With r2SCAN+rVV10, we obtain for the stannite Cu2CdSnTe4(101)/trigonal GeO2(10-10) interface a separation work of 0.48 J/m2, a d_min (film–substrate) of 2.00 angstrom and an interface dipole barrier of 0.20 eV.
Calculations on CuZnRuO4 in Imma with r²SCAN yield a TCW of 210 K.
With r2SCAN+rVV10, we obtain for GaCuI3Br in P1 a one-dimensional r.m.s. amplitude of vibration of copper atoms at 298 K of 0.171 angstrom, a one-dimensional r.m.s. amplitude of vibration of gallium atoms at 298 K of 0.137 angstrom, a one-dimensional r.m.s. amplitude of vibration of iodine atoms at 298 K of 0.152 angstrom and a one-dimensional r.m.s. amplitude of vibration of bromine atoms at 298 K of 0.158 angstrom.
With r²SCAN, we obtain for IrBaLiF6 in P312 an electric field gradient Vzz at Ir of -0.32 ×10²¹ V/m², a ηQ(Ir) of 0.00, a size of the Ir NMR quadrupolar coupling CQ of 6.29 MHz and a highest NQR transition frequency for Ir of 3.15 MHz.
With r²SCAN, we obtain for IrLa2Ba in R-3m an electric field gradient Vzz at Ir of -4.80 ×10²¹ V/m², a ηQ(Ir) of 0.00, a size of the Ir NMR quadrupolar coupling CQ of 94.7 MHz and a highest NQR transition frequency for Ir of 47.3 MHz.
With r2SCAN+rVV10 and r2SCAN, we obtain for BSeF in R3m a hole polaron effective mass of 0.61 m_e.
Calculations on In4HgP4S in R3m with r2SCAN+rVV10 yield an rms displacement of Hg along c at 298 K of 0.126 angstrom, a r.m.s. amplitude of thermal vibration of Hg transverse to the c-axis at T = 298 K of 0.190 angstrom, an rms displacement of In along c at 298 K of 0.111 angstrom, a r.m.s. amplitude of thermal vibration of In transverse to the c-axis at T = 298 K of 0.107 angstrom, an rms displacement of P along c at 298 K of 0.104 angstrom and a r.m.s. amplitude of thermal vibration of P transverse to the c-axis at T = 298 K of 0.102 angstrom.
Calculations on Na2AuInI6 in R3 with r2SCAN+rVV10 yield an electric field gradient Vzz at Au of 38.7 ×10²¹ V/m², a ηQ(Au) of 0.00, a size of the Au NMR quadrupolar coupling CQ of 512 MHz and a highest NQR transition frequency for Au of 256 MHz.
With r2SCAN + SOC, we obtain for PdNi4 in Immm a magnetocrystalline anisotropy K of 0.053 MJ/m³ and a magnetocrystalline anisotropy energy of 0.0047 meV per magnetic atom.
Calculations on Au4Pd3Ca2 in Fmmm with r²SCAN yield an electric field gradient Vzz at Au of -17.8 ×10²¹ V/m² and a ηQ(Au) of 0.53.
With r²SCAN, we obtain for AlMnTa6 in Pm-3 a mean spins by Hirshfeld partitioning (Mn) of 2.83 μB.
With r²SCAN, we obtain for InAu4Sr3 in Immm an electric field gradient Vzz at Au of -30.7 ×10²¹ V/m², a ηQ(Au) of 0.26, a size of the Au NMR quadrupolar coupling CQ of 406 MHz and a highest NQR transition frequency for Au of 205 MHz.